Computed values

NbSi2 in P6_222, chromium replacing niobium (Cr_Nb) by r2SCAN meta-GGA => Bader charge on Cr 0.61 e, local magnetic moment on Cr 1.64 Bohr magnetons, relaxation volume -6.3 Å3, closest Cr-Si contact 2.55 Å, closest Cr-Nb contact 3.25 Å
Ti3SiC2 in P6_3/mmc, chromium in an interstitial position (Cr_i) by r2SCAN meta-GGA => Bader charge on Cr -0.25 e, local magnetic moment on Cr 0.92 Bohr magnetons, relaxation volume 10.8 Å3, closest Cr-Si contact 2.24 Å, closest Cr-Ti contact 2.52 Å
NbC in Fm-3m, chromium replacing niobium (Cr_Nb) by r2SCAN meta-GGA => Bader charge on Cr 1.38 e, local magnetic moment on Cr 2.38 Bohr magnetons, relaxation volume -3.1 Å3, closest Cr-C contact 2.19 Å
CoSi2 in Fm-3m, chromium diffusion via vacancies, substitutional on the Co site, paired with V_Co by r2SCAN meta-GGA => QTAIM (Bader) net atomic charge of Cr at the saddle point 0.38 e, magnetic moment of Cr at the transition state 0.08 Bohr magnetons, defect relaxation volume in the saddle-point configuration 4.9 Å3, d_min(Cr-Si) at the TS 2.27 Å, d_min(Cr-Co) at the TS 2.65 Å
interstitial Cr in a-SiN:H with 20 at.% H, charge state q = +1, lowest-energy site per supercell, averaged over supercells by r2SCAN meta-GGA (remark: the glass is a bond-switching model; the guest binds to a flaw of the glass in some cells) => Bader charge of Cr 1.34 e, total spin moment M_tot 3.5 Bohr magnetons
uncovered (111) face of rhodium, Cr atom (in C4CrO4; bonded to 4 C, and to 3 Rh of the surface) of reacted Cr(CO)6 (split into C4CrO4 (on Rh) and 2 × CO (on Rh)), areal coverage of 1.01 per square nanometer by r2SCAN on r2SCAN+rVV10 geometries (remark: other products may be lower) => Bader charge on Cr in the ground state 1.20 e, atoms-in-molecules (AIM) charge on Cr with the core vacancy present and its charge counted 0.89 e, increase in the adsorbate's Bader electron population with the core hole (an overestimate of the charge transfer) 1.09
WC in P-6m2, chromium interstitial migration by r2SCAN meta-GGA => Bader charge of Cr in the lowest-energy configuration 0.33 e, magnetic moment of Cr in the lowest-energy state 0 Bohr magnetons, relaxation volume in the lowest-energy state 15.4 Å3, shortest Cr-C distance in the lowest-energy state 1.88 Å, shortest Cr-W distance in the lowest-energy state 2.32 Å